monoclinic HfO$_{2}$, boron interstitial, total magnetic moment 1 μB for q = -2 and 0 μB for q = -3, metastable configuration at q = -3 by hybrid DFT (HSE06) (remark: one charge is never the lowest (negative U); such values missed their lab check) → E$_{rel}$ (q = -2, from the q = -3 geometry) 1.04 eV, S (q = -2, from the q = -3 geometry) 31, effective phonon energy at charge -2, -2/-3 configuration coordinate 27 meV, E$_{rel}$ (q = -3, from the q = -2 geometry) 1.00 eV, S (q = -3, from the q = -2 geometry) 30, effective phonon energy at charge -3, -2/-3 configuration coordinate 27 meV
alpha-quartz SiO2 (P3221), Ge on Si's site, net spin 0 μB at charge 0 and 1 μB at charge -1 by HISS (remark: the same atoms are lower as another defect; such values missed their lab check) → E$_{rel}$ (q = 0, from the q = -1 geometry) 3.03 eV
β-Si$_{3}$N$_{4}$, rhodium dopant on a silicon site, total spin moment of 2 μB in the -1 charge state and 3 μB in the -2 charge state by hybrid DFT (HSE06) (remark: such values missed their lab check) → E$_{rel}$ (q = -1, from the q = -2 geometry) 0.79 eV, S (q = -1, from the q = -2 geometry) 17, effective phonon energy at charge -1, -1/-2 configuration coordinate 38 meV, E$_{rel}$ (q = -2, from the q = -1 geometry) 0.87 eV, S (q = -2, from the q = -1 geometry) 19, effective phonon energy at charge -2, -1/-2 configuration coordinate 39 meV
diamond cubic Si (Fd-3m), Sb on Si's site next to interstitial Cl, net spin 1 μB at charge +1 and 0 μB at charge 0, in a metastable form at charge +1 by hybrid DFT (HSE06) (remark: it has rearranged away from the named sites; one charge is never the lowest (negative U); the pair isn't bound at some charges; such values missed their lab check) → E$_{rel}$ (q = +1, from the q = 0 geometry) 0.15 eV, S (q = +1, from the q = 0 geometry) 13, effective phonon energy at charge +1, +1/0 configuration coordinate 12 meV, E$_{rel}$ (q = 0, from the q = +1 geometry) 0.16 eV, S (q = 0, from the q = +1 geometry) 13, effective phonon energy at charge 0, +1/0 configuration coordinate 12 meV